Computed values

crystal & case & theory & remark & defect-induced initial-state Hf 4f CLS of a single atom at 3.9 Å from the centre of the defect [eV] & initial-state O 1s BE shift due to the defect for the atom with the lower of 2 distinct values 4.0 Å from its center [eV] & defect-induced chemical shift of the oxygen 1s binding energy (initial state, one atom, higher-valued of 2 environments at 4.0 Å from the defect centre) [eV] & initial-state O 1s BE shift due to the defect for the atom with the lower of 2 distinct values 4.2 Å from its center [eV] & defect-induced chemical shift of the oxygen 1s binding energy (initial state, one atom, higher-valued of 2 environments at 4.2 Å from the defect centre) [eV] & defect-induced initial-state O 1s CLS of a single atom at 4.3 Å from the centre of the defect [eV] \\
\hline
a-HfO$_2$/a-InGa$_3$Zn$_2$O$_8$ stack & O vacancy with 2 N in place of 2 O beside it (charge 0; 0.2 Å into the amorphous InGa3Zn2O8 from the interface; nearest its centre are N at 1.2 Å, Ga at 1.2 Å and Hf at 1.8 Å) in a stack & PBEsol on HSE06 geometries & atoms' shifts narrowly missed their lab check; one small model of the interface; includes a wider rearrangement of the stack; atoms move off their sites & -0.59 & -0.14 & 0.90 & 0.01 & 0.63 & -0.60 \\